DFT results

Compound & Space group & Case & Functional & Remark & Result \\
\hline
amorphous multicomponent oxide with In, Ga and Zn cations in a mole ratio of 1:3:6 & - & O atom (neighbours Zn at 1.91 Å (which has 3 O), Zn at 1.96 Å (5 O), In at 2.08 Å (4 O); 2.77 Å from the defect) at an O vacancy (charge 0; the missing O was bonded to 1 In, 1 Ga and 2 Zn; nearest metals Ga at 1.7 Å, Zn at 1.7 Å, Zn at 1.9 Å, In at 2.8 Å and Ga at 3.5 Å), 1 eV broadening, energy scale calibrated to ZnO's measured peak & r2SCAN with half a core hole & not checked against measurements; a learned potential made the glass & peak cross-section of the O K-edge absorption (1st of 3 peaks) 1.07 Mb; peak cross-section of the O K-edge absorption (2nd of 3 peaks) 0.53 Mb; peak cross-section of the O K-edge absorption (3rd of 3 peaks) 0.50 Mb \\
rutile-structured TiO$_{2}$ with 2 gallium substituted for titanium and 1 missing oxygen atom per 8 formula units & - & lowest arrangement found, stress-free, space group Cm, the ideal rutile cell's axes a ≤ b, single domain at 0 K and fixed strain & DFT-LDA & the same calculation in r2SCAN+rVV10 missed its lab check; functionals disagree on whether it's polar; the cell is polar, so this may be a frozen ferroelectric's response; undoped rutile TiO2 comes out much too soft & mean static permittivity 102; static permittivity along a 127; static permittivity along b 127; static permittivity along c 52.8 \\
gas-phase SiH$_{2}$Cl$_{2}$ activation by Ni(PF$_{3}$)$_{3}$ through oxidative addition to yield Ni(SiH$_{2}$Cl)Cl(PF$_{3}$)$_{3}$ & - & - & PW6B95-D3(BJ)//ωB97X-D3(BJ) & the same calculation in ωB97M-V missed its lab check on transition metals' reaction enthalpies; a species has a lower, rearranged form & reaction enthalpy at 298 K 13.8 kJ/mol \\
4H-silicon carbide & - & H$_{\mathrm{i}}$-N$_{\mathrm{i}}$, 4H polytype, charge 0, Cs symmetry, local vibrational mode: the 4th highest of 8, a bend or wag of H across its bond to C & r2SCAN meta-GGA & - & share of the mode's kinetic energy (on the defect's H) 0.77; share of the mode's kinetic energy (on a C 1.09 Å from the defect's H) 0.19; angle of the motion from the c axis (for the defect's H) 90 degrees \\
O DB back-bonded to one Si near SiO$_{2}$/Si(001), structure model 2 & - & 3.8 Å into the amorphous SiO2 from interface 2 & HSE06 hybrid DFT & one site in one model; one charge is only metastable; its depth differs with its charge; this method missed its lab check & transition level above valence band of Si (0/-1) -0.39 eV \\
reaction CoCp2* → Co(cyclo[CCHCHCHCH])(Cp)* + H* on Al/Co-terminated CoAl(110) & - & - & harmonic transition-state theory on optB88-vdW//rev-vdW-DF2 & the same calculation in rev-vdW-DF2 missed its lab check on barriers; the program warned about an electronic state & log10 of the forward rate constant in s⁻¹ (200 °C) 12.7; log10 of the forward rate constant in s⁻¹ (300 °C) 12.9; log10 of the forward rate constant in s⁻¹ (400 °C) 13.0 \\
isolated slab of 16 cation layers cleaved from bulk rutile SnO$_{2}$ (P42/mnm) along the (001) plane & - & bare & r2SCAN+rVV10 & not checked against measurements & mean cation Bader charge in cation layer 7 (counted from the surface, mean of both faces) 2.60 e; mean cation Bader charge in cation layer 8 (counted from the surface, mean of both faces) 2.60 e \\
indium(III) nitride & P6$_{3}$mc, No. 186 & I3 (T2) stacking fault on (0001) & LDA on r2SCAN geometries & - & step in an electron's potential energy across the fault (going towards the cation face) -0.167 eV \\
methylated amorphous SiO2 (a model of SiOCH), with 2.8 Si-CH3 and 1.4 OH per nm² & - & reaction [C2H3O2]* + Hf(NMe2)4 → NMe2* + [C2H3O2]Hf(NMe2)3 (Hf(NMe2)4 = tetrakis(dimethylamido)hafnium) at a full inhibitor layer of acetic acid (bound by AcOH + OH* → C2H3O2* + H2O; 0.7 per nm²), 1.45 nm² cell & ωB97M-V//r2SCAN+rVV10 & not checked against measurements; one patch of a glass that a learned potential made; the slab may have a lower form & reaction energy (from the separated reactants to the separated products) -0.89 eV \\
Al(CH3)3 on mono-H-terminated Si(100)-2×1 (one H per dimer atom) & - & coverage 0.85 per nm², intact & ωB97M-V//r2SCAN+rVV10 & not checked against measurements; counts from the monomer, though the vapour can be largely dimers & adsorption energy (negative if bound) -0.58 eV \\
zincblende boron phosphide & F-43m, No. 216 & As$_{\mathrm{B}}$ & HSE06 hybrid DFT & - & zero phonon line (hole capture at charge +1) 1.00 eV; relaxation energy (hole capture at charge +1) 0.11 eV; mean phonon energy (hole capture at charge +1) 61 meV; lower bound on the Huang Rhys factor (hole capture at charge +1) 1.8; classical barrier to nonradiative capture (hole capture at charge +1) 1.85 eV; emission peak if radiative (hole capture at charge +1) 0.90 eV \\
[Ti(OH)$_{3}$(H$_{2}$O)$_{3}$]⁺ dissolved in water & - & distorted octahedral, singlet & ωB97M-V/SMD//B3LYP-D4 with no outer waters & - & lowest Wiberg bond order from Ti to hydroxide 1.01; highest Wiberg bond order from Ti to hydroxide 1.04; lowest Wiberg bond order from Ti to water 0.26; highest Wiberg bond order from Ti to water 0.28 \\